amorphous In-Ga-Zn-O (In:Ga:Zn = 2:3:1), O atom (bonded to 1 In, 1 Ga and 2 Zn at 1.88 to 2.11 Å), defect-free quenched configuration #7
functional: r2SCAN with semicore states
remark: such values missed their lab check; a learned potential made the glass
quadrupole coupling C_Q of ¹⁷O: -1.37 MHz

cubic zinc-blende Al0.67Sc0.33N with 4.17% of the cations substituted by Zn and 4.17% by Hf, σ = 0, single SQS configuration, Al28Sc16Hf2Zn2N48
functional: r2SCAN+rVV10
remark: the same calculation in HSE06 missed its lab check
calculated band gap (counting any defect levels): 2.65 eV

wurtzite GaN [P63mc], O on N's site next to a vacancy of N, net spin 0 μB at charge +2 and 1 μB at charge +1, in a metastable form at charge +2
functional: HISS
remark: the pair isn't bound at some charges; this method missed its lab check
transition level above valence band (+2/+1): 2.95 eV
transition level below conduction band (+2/+1): 1.10 eV

Si-I, complex formed by Te on a lattice site and Sb on a lattice site, most stable geometry for each charge state
functional: r2SCAN
lowest principal value of the elastic dipole (positive if it expands the crystal) (charge 0): 12.2 eV
middle principal value of the elastic dipole (positive if it expands the crystal) (charge 0): 12.2 eV
highest principal value of the elastic dipole (positive if it expands the crystal) (charge 0): 16.4 eV

bixbyite In2O3 [Ia-3], substitutional Co on the In site, In sublattice position coordinated by 6 O atoms, mean separation 2.18 Å, total spin magnetization 3 μB (charge state +1), 4 μB (charge state 0), metastable state of the +1 defect
functional: DD-r2SCAN
remark: the host also self-traps holes; from an extrapolated curve; such barriers missed their lab check, and real ones can be far lower
classical capture barrier from the configuration-coordinate curves (hole capture at charge 0): 0.00 eV

hydroxylated monoclinic HfO2(001) slab carrying 7.6 bridging OH groups per square nanometer, band of the O-H stretch of OH bonded to two Hf (one mode per cell) at the reacting site before the step O-H* + O-HfCl3* → (O)2HfCl2* + HCl (earlier: HfCl4 binds at O-H and loses Cl as HCl; one surface proton had also moved), simulation cell of 1.1 nm²
functional: r2SCAN+rVV10
remark: not checked against measurements
infrared intensity (per cell, field normal to the surface): 25 km/mol

(Sr, Nb)-codoped t-HfO2 (P42/nmc) with dopants on 3.12% and 6.25% of cation sites, respectively, σ = 0, single SQS configuration, Hf29Nb2SrO64
functional: r2SCAN+rVV10
remark: the tetragonal cell is distorted, and is tetragonal only on average
mean Born effective charge of Nb: 6.27 e
mean Born effective charge of Hf: 5.28 e
mean Born effective charge of Sr: 2.58 e
mean Born effective charge of O: -2.63 e

As dangling bond (back-bonded to two Ga) near the Al2O3/As-terminated GaAs(001) interface, 0.7 Å into the GaAs from interface 1, the upper As-terminated (001) face of GaAs against Al2O3, total charge 0, reaction: As-H + H′2 → As-H′ + HH′
functional: RPBE
remark: one path at one site in one model; an end point may not be fully relaxed; more than one step, with one saddle converged; the path dips below its end; not checked against measurements
reverse barrier: 0.77 eV

SiH3N(CH3)2* → SiH2N(CH3)2* + H* on Si-terminated C54-TiSi2(111) with 10.3 Cl/nm² preadsorbed, A = 1.36 nm²
functional: optB88-vdW//rev-vdW-DF2
remark: the same calculation in rev-vdW-DF2 missed its lab check on clean surfaces' barriers; the surface itself rearranges; the layer rearranges into a lower form than its reference; it may split as it lands; the layer has a lower arrangement that the search missed; counts from the reactant's rearranged layer; the top may be too high, as its layer is in a higher form than the reactant's; may include a further rebuilding of the surface
activation barrier from the adsorbed reactant: 1.71 eV

amorphous In-Ga-Zn-O (In:Ga:Zn = 1:3:6), O atom (bonded to 1 In, 1 Ga and 2 Zn; 2.61 Å from the defect) at interstitial H (charge -1; as H on metal; nearest metals Zn at 1.6 Å, Zn at 1.8 Å, Zn at 2.6 Å, Ga at 2.9 Å and Ga at 3.4 Å)
functional: LAK on r2SCAN geometries
remark: such values missed their lab check; a learned potential made the glass; usually not the lowest form at this charge; includes a lasting rearrangement of the glass
quadrupole coupling C_Q of ¹⁷O: 2.33 MHz

rhombohedral perovskite LaAlO3, complex formed by substitutional N on the O site and substitutional F on the O site, q = 0
functional: r2SCAN
remark: such values missed their lab check, which had only other elements
initial-state Al 2p binding-energy shift from the perfect crystal (one atom 1.4 Å from the defect's centre): -0.14 eV
initial-state La 3d binding-energy shift from the perfect crystal (one atom 2.3 Å from the defect's centre, the lower in value of 2 sorts there): -0.19 eV
initial-state La 3d binding-energy shift from the perfect crystal (one atom 2.3 Å from the defect's centre, the higher in value of 2 sorts there): 0.02 eV
initial-state Al 2p binding-energy shift from the perfect crystal (one atom 3.0 Å from the defect's centre): -0.32 eV
initial-state Al 2p binding-energy shift from the perfect crystal (one atom 3.1 Å from the defect's centre): 0.28 eV
initial-state La 3d binding-energy shift from the perfect crystal (one atom 3.5 Å from the defect's centre, the lower in value of 2 sorts there): -0.27 eV

Ge(100)(2×1) with 0.5 ML OH and 0.5 ML H paired on each dimer, with OH confined to one side of the row, Si atom (in SiH4, which has no bond to the surface; bonded to 4 H) of reacted Si2H6 (split into H3OSi (with OH from the slab, on Ge) and H4Si (with no bond to the surface)), adsorbed at a surface density of 0.78 × 10¹⁴ per cm²
functional: r2SCAN ΔSCF on r2SCAN+rVV10 geometries
remark: not checked against measurements; other products may be lower
core-level Si 2p3/2 binding-energy shift (relative to Si bonded to 3 H and Si in gaseous Si2H6): -1.18 eV
initial-state part of the Si 2p3/2 shift (relative to Si bonded to 3 H and Si in gaseous Si2H6): -0.10 eV
final-state (screening) part of the Si 2p3/2 shift (relative to Si bonded to 3 H and Si in gaseous Si2H6): -1.08 eV

single Nb adatom on the Ru(10-10) surface
functional: r2SCAN+rVV10
remark: this method missed its lab check on metal adatoms; the slab's magnetism may be an artefact
adsorption energy from the free atom (negative if bound): -7.089 eV

reaction OH* → H* + O* on Al/Rh-terminated RhAl(110) precovered with 5.9 Al(CH3) per nm², A = 1.01 nm²
functional: harmonic transition-state theory on optB88-vdW//rev-vdW-DF2
remark: the same calculation in rev-vdW-DF2 missed its lab check on clean surfaces' barriers; an adsorbed state may be short-lived; the layer rearranges into a higher form than its reference, and a lower one may exist; only an estimate, as no saddle converged
log10 of the backward rate constant in s⁻¹ (300 °C, per site at unit coverages): 10.1

the gas-phase dissociative electron attachment e⁻ + MoCl3(NCMe)2 → MoCl2(NCMe)2⁻ (rearranged) + Cl, NCMe: acetonitrile
functional: B2GP-PLYP-D3(BJ)//ωB97X-D3(BJ)
remark: not checked against measurements
thermochemical threshold energy at 0 K: 1.41 eV

single B adatom on the Al(111) surface
functional: PBEsol
remark: not checked against measurements; the adatom is metastable, as it's lower once it enters or rearranges the surface
adsorption energy from the free atom (negative if bound): -5.059 eV

clean (100) facet of TiN, ordered monolayer of the carboxylic acid C8H8O2 (R-COOH → RCOO* + ½ H2, R = benzyl)
functional: rev-vdW-DF2
remark: not checked against measurements; a small difference, which magnifies errors
reaction energy per added molecule (on going from 3.20 to 3.74 per nm², negative if favourable): -2.3 eV
reaction energy per added molecule (on going from 3.74 to 4.48 per nm², negative if favourable): -2.8 eV

2H-AlN, complex formed by interstitial N and substitutional Y on the Al site, Cs geometry, charge q = 0
functional: PBEsol at r2SCAN's lattice
bond length N-N (at the defect): 1.353 Å

the reaction Zr(CH3O)(MeCp)2(CH3)* → Zr(cyclo[C(CH3)CHCCHCH])(CH3O)(MeCp)(CH3)* + H* on Al-terminated D023-ZrAl3(110)
functional: RPBE//rev-vdW-DF2
energy of the transition state relative to the gas-phase reactant: 1.29 eV

the sublimation Ti2(C6H15NSi)2(NMe2)4(s) → Ti2(C6H15NSi)2(NMe2)4(g) (C6H15NSi has SMILES CC[Si]([N-2])(CC)CC), molecular crystal, space group P21/c, 2 formula units per primitive cell
functional: rev-vdW-DF2
remark: this method missed its lab check on differences between like compounds
change in zero-point energy on sublimation: -0.1 kJ/mol

initially bare ZrN(100), after adsorbing 19.1 S per nm², 0.84 nm² cell
functional: r2SCAN+rVV10
remark: a rebuilt layer, which a real surface needn't reach; from a provisional projection; the slab may be too thin
mean ICOHP of the intact back bonds to N before the modification (surface Zr bonded to 1 S of the added atoms): -3.16 eV
mean ICOHP of the intact back bonds to N after the modification (surface Zr bonded to 1 S of the added atoms): -4.09 eV

the aqueous reaction H2O + Zr(OH)3(OSiF3) → SiF3(OH) + Zr(OH)4, undissociated molecules at 1 mol/L in pure water, no explicit solvent
functional: r2SCAN-D4/SMD//B3LYP-D4
remark: checked against only a few measurements
Gibbs energy of reaction at 25 °C: 23.3 kJ/mol

free-standing (112) slab of tetragonal (P42/nmc) Hf0.5Zr0.5O2 with 7 cation layers, hkl relative to a 3.6 Å × 3.6 Å × 5.2 Å cell, alternating Hf and Zr cation planes, unpassivated
functional: r2SCAN+rVV10
remark: not checked against measurements; it may have no barrier to the lower form; only metastable; the k-mesh can miss a band edge
electron affinity (from the bulk band edge, face with the higher vacuum level): 2.42 eV
electron affinity (from the bulk band edge, face with the lower vacuum level): 2.29 eV

4H-SiC [P63mc], Cl on C's site next to vanadium (V, which isn't a vacancy) on Si's site, 4H polytype, charge +2, spin 1, on the quasi-cubic site of C and the quasi-cubic site of Si, about C3v symmetry, nucleus: V with 4 C at 1.98 to 2.41 Å and 1 Cl at 2.35 Å, part of the defect and with the most spin
functional: HSE06
net spin on the atom (in its Voronoi cell): 1.797 electrons
net s spin on the atom (in its PAW sphere): 0.013 electrons
net p spin on the atom (in its PAW sphere): 0.005 electrons
net d spin on the atom (in its PAW sphere): 1.729 electrons

zinc-blende SiGe [F-43m], Sn on Ge's site next to a vacancy of Si, an ordered alloy, charge -1, spin 1/2, about Cs symmetry, nucleus: Si with 3 Ge at 2.39 to 2.45 Å and 1 Sn at 2.73 Å, 4.25 Å from the atom with the most spin
functional: DD-PBE0 on HSE06 geometries
remark: sensitive to the k-mesh; rough, as it's sensitive to the k-mesh; the isotropic part lacks core polarization
isotropic ²⁹Si hyperfine coupling a: 24.2 MHz
axial ²⁹Si hyperfine coupling b (A∥ = a + 2b): 2.13 MHz

Si-Si bond cleavage in Si(SiH3)F2-SiH3 (a cluster model of silicon) by HF2⁻ in aqueous solution, explicit solvation by 6 further H2O, 1 mol dm⁻³ etchant, by an associative mechanism
functional: ωB97M-V/C-PCM//B3LYP-D4
remark: this method missed its lab check; no saddle was found, so a constrained structure stands in for it
Gibbs energy of the third transition state relative to the separated reactants (Si-Si breaks, 25 °C): 51.2 kJ/mol

thermal atomic layer deposition of iridium on the Ir(211) surface with [Ir(C2H4)2(acac)] followed by O2 and then H2, doses: 10 Pa for 2 s then 100 Pa for 10 s then 100 Pa for 10 s, with 5 s purges, acac: acetylacetonate
functional: a mean-field microkinetic model on r2SCAN+rVV10//rev-vdW-DF2 (worse than guessing on published processes)
remark: this model missed its lab check; every site acts as a step edge in the model; the model has no sink for the precursor's carbon, so any that stays limits growth; no sign that the precursor is stable
highest temperature of the ALD window (scanned from 50 to 400 °C): 400 °C

gaseous AlEt2, name: diethylaluminium
functional: binary-encounter-Bethe (BEB) theory on G0W0 levels//ωB97X-D3(BJ)
remark: not checked against measurements
electron energy at the peak of the ionization cross section: 64 eV

low quartz (SiO2), complex formed by an interstitial Cu atom and substitutional Sn on the Si site, charge 0, spin 1/2, about C1 symmetry, nucleus: Sn with 4 O at 1.96 to 2.11 Å, part of the defect and with the most spin
functional: HSE06
remark: this charge is never the stable one; the isotropic part lacks core polarization
principal ¹¹⁹Sn hyperfine value (smallest in size): -15252 MHz
principal ¹¹⁹Sn hyperfine value (middle in size): -15268 MHz
principal ¹¹⁹Sn hyperfine value (largest in size): -15884 MHz

reaction Al(CH3CH(CH2)CH3)2(dmap)* → Al(CH3CH(CH2)CH3)2* + dmap* on Al-terminated Ni2Al3(10-11), dmap: 1-dimethylamino-2-propoxide
functional: r2SCAN+rVV10//rev-vdW-DF2
remark: the same calculation in rev-vdW-DF2 missed its lab check
activation barrier from the adsorbed reactant: 0.67 eV
energy of the transition state relative to the gas-phase reactant: -1.39 eV

interstitial Re inside the layer in free-standing monolayer 2H-MoS2
functional: rev-vdW-DF2
remark: the same atoms are lower as another defect; not checked against measurements
binding energy of the free neutral atom to the sheet (positive if bound): 2.83 eV

NiCl2(10-14) surface with one added formula unit of NiCl2, reaction Ni(NMe2)* + Cl* → NiCl(NMe2)(g) at the added Ni atom (originally bonded to 4 Cl), cell area 1.44 nm²
functional: r2SCAN+rVV10
remark: not checked against measurements
desorption energy of the etch product: 1.92 eV